First-principles data

crystal, symmetry, system, theory, "reaction energy with solid B, positive when exothermic [eV per B atom]", first-step boron uptake by weight of starting material [%]
LaMnN2, "Pmmn, orthorhombic", species: B, r2SCAN, 1.78, 3.2